Calculated properties

When orthorhombic AlMg₅Ca₆ (Immm) is calculated with MVS, the DOS near EF (about ±0.4 eV) is 0.611 states/eV per atom.